First-principles data

NiMgTe2 in P-4m2 / DFT (PBEsol) / crystallographic density Dx: 5.119 g/cc / mean nearest-neighbour (NN) spacing: 2.547 Å / a-axis lattice constant: 4.361 Å / c-axis lattice parameter: 5.768 Å / mean distance d_avg of the 4 nearest atoms from the Ni site: 2.468 Å